Q: What does PBEsol give for Si: silicon with 1 B added and 2 Si removed, structure cc52f0?
A: The energy relative to the starting structure is -2.80 eV.

Task: estimate the PBEsol result for SiC: 4H-SiC with 2 N and 1 Si added, structure d43500.
Answer: energy relative to the starting structure -0.75 eV

Task: estimate the PBEsol result for HfO2: the (−111) surface of monoclinic HfO2 with 3 O and 2 H added, structure 928abb.
Answer: energy relative to the starting structure -1.55 eV

Task: estimate the r2SCAN result for GaN: GaN with 1 C, 1 Mg and 1 H added, and 1 Ga and 1 N removed, in charge state −1, structure 4cb7c2.
Answer: energy relative to the starting structure -0.70 eV

Q: What does r2SCAN give for model 190529 of the ruthenium (0001) surface with an extra 1 O, 2 Ru and 1 H?
A: The energy relative to the starting structure is -1.02 eV.

Q: What does PBEsol give for α-quartz (SiO2) after insertion of 1 C, 2 O and 1 H and removal of 1 Si (q = +1, structure 089563)?
A: The energy relative to the starting structure is 0.50 eV.